DFT results

| crystal | symmetry | method | result |
|---|---|---|---|
| CsAgCuTaTe4 | Pma2 | HSE06 | calculated minimum vertical gap between the valence and conduction bands 1.99 eV; calculated energy gap including spin-orbit interaction 1.67 eV |
| TlAsSe2 | Cc, #9 | HSE06 | calculated minimum vertical gap between the valence and conduction bands 1.24 eV |
| TlBiHfTiO6 | R3m | HSE06 | calculated minimum vertical gap between the valence and conduction bands 3.06 eV; calculated energy gap including spin-orbit interaction 2.78 eV |
| Cs6MgTl6Ge6 | R-3, #148 | HSE06 | calculated minimum vertical gap between the valence and conduction bands 1.22 eV; calculated energy gap including spin-orbit interaction 1.19 eV |